Task: estimate the r²SCAN+rVV10 result for a free-standing (100) film of 6 cation layers cut from polar orthorhombic (Pca21) ZrO2 (polar axis c, 1×2 cell, bare, doped with 2 Sc for Zr and 1 O vacancy per 51 Å² cell, dopants in the middle layers) (remark: not checked against measurements).
Answer: site-averaged scandium effective coordination number 5.55, average Sc bond length 2.096 angstrom, avg. Sc partial charge (Bader) 2.09 e, distance between the two closest Sc atoms 3.72 angstrom, min. V_O–Sc spacing 2.24 angstrom and mean bond-vector change far from the dopant atoms 0.14 angstrom